First-principles data

PtTaS4 in P2/m, no. 10, at 0.5 GPa by r2SCAN+D3(BJ) -> longest Pt bond length in the first coordination shell 2.421 Å, volumetric strain -1.406 %
Pt2Zr3Si4 in C2/m, no. 12, +0.75% biaxial strain in the (010) plane by r²SCAN -> longest Pt bond length in the first coordination shell 2.612 Å, strain along the (010) plane normal -0.752 %
YbPt5 in Cm, +1% biaxial strain in the (001) plane by PBEsol -> longest Pt bond length in the first coordination shell 3.297 Å, strain along the (001) plane normal -0.890 %
Ni3Pt2CoFe2 in Pmmm, no. 47, -0.75% uniaxial strain along [100] by PBEsol -> longest Pt bond length in the first coordination shell 2.590 Å, average transverse strain 0.255 %
NiPtFe3Mn in Pmm2, no. 25, at 2.5 GPa by PBEsol (remark: doubtful) -> longest Pt bond length in the first coordination shell 2.599 Å, volumetric strain -1.203 %
NiPtFeMn in Pmmm, no. 47, at 3 GPa by PBEsol -> longest Pt bond length in the first coordination shell 2.590 Å, volumetric strain -1.395 %
B19 PtTi, +3% uniaxial strain along [010] by r²SCAN -> longest Pt bond length in the first coordination shell 2.920 Å, average transverse strain -0.726 %
Zr4NiPt3Ge4 in Pm, -3% uniaxial strain along [010] by r²SCAN -> longest Pt bond length in the first coordination shell 3.238 Å, average transverse strain 1.010 %